Computed values

1. MnInBr2F [P4/mmm]: r2SCAN+U+rVV10 magnetic moment per atom 0.00 μ_B/atom
2. hexagonal GdCoSnH₂ [P6₃/mmc, hexagonal]: r2SCAN magnetic moment per atom 1.54 μ_B/atom